Calculated properties

Crystal; System; Functional; Remark; Result
m-HfO2(001) with TiN(111) top and bottom electrodes; "O atom (bonded to 1 Hf at 2.06 Å and 3 Ti at 2.12 to 2.19 Å; 1.2 Å outside the electrode's outer plane) in a stack"; r2SCAN ΔSCF; "atoms' shifts narrowly missed their lab check; one small model of the interface; the shift's zero is unsure by a few tenths of an eV"; oxygen 1s binding energy minus its average over the monoclinic HfO2(001) region 3 to 5.5 Å away from the metal -0.18 eV
alpha-beryllium oxide; pair made of an O vacancy defect and an O vacancy defect (Vac_{O}–Vac_{O}), charge +2, atom: O with 5 Be at 1.65 to 2.06 Å, 2.6 Å from the defect; r2SCAN ΔSCF; such values missed their lab check; "O 1s BE shift vs. pristine crystal 1.19 eV; initial-state contribution to the O 1s core-level shift relative to the perfect crystal 1.55 eV; screening contribution to the O 1s binding-energy shift with respect to the pristine crystal -0.36 eV"
Ir(111), with a quarter layer of O in fcc hollows (2×2); O atom (bonded to O, and to 2 Ir of the surface) of intact adsorbed O3, coverage 0.98 per nm²; PBEsol ΔSCF on r2SCAN+rVV10 geometries; "not checked against measurements; at best metastable, as a reacted form is lower"; ΔE_B(O 1s) vs. O bonded to O in O3(g), Φ of the adsorbate-free surface added -4.10 eV
InGaZnO4 in the amorphous phase; "O atom (of a hydroxyl; neighbours Ga at 2.11 Å (which has 5 O), Zn at 2.11 Å (6 O), In at 2.19 Å (5 O); H at 0.969 Å; 0.97 Å from the defect) at interstitial H (charge +1; as a hydroxyl; nearest metals Ga at 2.6 Å, In at 2.6 Å, Zn at 2.6 Å, Zn at 2.9 Å and Ga at 3.2 Å)"; HSE06 ΔSCF on r2SCAN geometries; "a learned potential made the glass; includes a lasting rearrangement of the glass; without the cell's charged background, about 0.2 eV higher per unit of positive charge"; O 1s XPS binding energy shift vs. the mean over O atoms in the defect-free film 1.43 eV